DFT results

| crystal | symmetry | system | method | result |
|---|---|---|---|---|
| TaW5Mo6 | Immm | - | r2SCAN+SOC | theoretical band gap 0.00 eV |
| tetragonal Cu2 In1 Pd1 | P4/mmm, tetragonal | neutral palladium-on-indium antisite defect, 32-atom cell | DFT (r2SCAN) | average displacement of first-nearest-neighbor atoms away from the defect site -0.040 Å; largest displacement of a host atom 0.071 Å |